* the reaction Al(CH3)* → Al* + CH3* on Al/Ru-terminated RuAl(110): rev-vdW-DF2 (remark: this method puts whole depositions too far uphill) ΔE_rxn (species adsorbed separately) 0.32 eV
* Al(CH3CH(CH2)CH3)2(a) + ZrF4(a) → Al(CH3CH(CH2)CH3)2F(a) + ZrF3(a) on Al-terminated D023-ZrAl3 (110): RPBE//rev-vdW-DF2 (remark: this method puts whole depositions too far uphill) ΔE_rxn (species adsorbed separately) 0.38 eV
* the reaction Hf(CH3O)(MeCp)2(CH3)* → Hf(CH3O)(MeCp)2* + CH3* on Si-terminated HfSi(210) (axes b < c < a): rev-vdW-DF2 (remark: this method puts whole depositions too far uphill) ΔE_rxn (species adsorbed separately) -0.28 eV
* the reaction CHCHCCHCHCHCO* → CHCHCHCCHCH* + CO* on Rh(100): r2SCAN+rVV10//rev-vdW-DF2 (remark: not checked against measurements) ΔE_rxn (species adsorbed separately) -0.26 eV
* the reaction CuI* → Cu* + I* on Al-terminated θ-CuAl2(001) precovered with 6.2 C2H5 per nm², 1.46 nm² cell: RPBE//rev-vdW-DF2 (remark: this method puts whole depositions too far uphill; the surface itself rearranges; the layer rearranges into a higher form than its reference, and a lower one may exist; the layer rearranges into a lower form than its reference; an adsorbed atom has sunk below the surface; the layer has a lower arrangement that the search missed) ΔE_rxn (species adsorbed separately) -0.01 eV
* amorphous LaAlO3, reaction Al-O + H2 → Al-H + H-O of one molecule with one Al-O bond, lowest found in a search over such bonds: rev-vdW-DF2 on r2SCAN+rVV10 geometries (remark: the same calculation in r2SCAN+rVV10 missed its lab check on reaction energies; a learned potential made the glass; the search is unsure in glasses with a metal; the attacked bond doesn't fully break) energy of reaction from the separated gas molecule and glass, negative when energetically favored 0.03 eV
* Al(CH3CH(CH2)CH3)3Cl → Al(CH3CH(CH2)CH3)3 + Cl (all species adsorbed, Ni2Al3(10-11), Al termination): rev-vdW-DF2 (remark: this method puts whole depositions too far uphill) ΔE_rxn (species adsorbed separately) -0.19 eV
* the reaction SiH2* → SiH* + H* on Ir(100): optB88-vdW//rev-vdW-DF2 (remark: not checked against measurements) ΔE_rxn (species adsorbed separately) -1.57 eV
* amorphous Si2N2O surface with 1.7 NH2/nm², 3.4 OH/nm² and 3.4 NH/nm², etch step (*N)(*O)2Si(NH2) + HF(g) + H2O(g) → (*O)2SiF(NH2) + *NH + H2O(g) (HF breaking the Si-N back bond, with H2O as the proton's relay), cleavage of the 1.72 Å bond of the Si initially coordinated by O at 1.63 and 1.64 Å and N at 1.71 and 1.72 Å, cell area 1.18 nm²: HSE06-D3(BJ)//r2SCAN+rVV10 (remark: not checked against measurements; its edge-sharing tetrahedra may be unusually reactive; one patch of a glass that a learned potential made; one site of one small amorphous model; the surface is metastable, as it has a lower form) net energy change from isolated reactants to isolated products -0.52 eV, E(adsorbed products) − E(separated reactants) -1.08 eV, E_des of the gaseous product 0.55 eV
* densified a-SiO2, reaction Si-O + NH3 → Si-NH2 + H-O of one molecule with one Si-O bond, local geometry of one site selected for a low transition state: Si–O 1.65 Å, Si–O–Si 123°, 4 O nearest neighbours at the attacked Si, 2 Si at the leaving O: PBE0-D3(BJ) on r2SCAN+rVV10 geometries (remark: the same calculation in r2SCAN+rVV10 missed its lab check on reaction energies; the glass is a bond-switching model) energy of reaction from the separated gas molecule and glass, negative when energetically favored -0.26 eV
* amorphous GeSe, reaction Ge-Ge + H2S → Ge-SH + H-Ge of one molecule with one Ge-Ge bond, at one 2.59 Å bond picked for a low transition state, with the attacked Ge bonded to 3 Se and 1 Ge, and the leaving Ge to 2 Se and 2 Ge at angles of 95°, 100° and 168° to the bond: PBE0-D3(BJ) on r2SCAN+rVV10 geometries (remark: the same calculation in r2SCAN+rVV10 missed its lab check on reaction energies; a learned potential made the glass; other bonds change too) energy of reaction from the separated gas molecule and glass, negative when energetically favored 0.32 eV
* surface dissociation of adsorbed N2 to 2 adsorbed N atoms on the aluminum-terminated (100) facet of NiAl: optB88-vdW//rev-vdW-DF2 (remark: not checked against measurements) ΔE_rxn (species adsorbed separately) -2.07 eV